Computed values

1. Ni3Sn2Sb2 (space group Cm): PBEsol minimum first-shell distance around Ni 2.501 Å, first-shell Ni bond distance (max.) 2.836 Å
2. Co3PtNi4Si4 (space group Pm): PBE minimum first-shell distance around Ni 2.339 Å, first-shell Ni bond distance (max.) 2.772 Å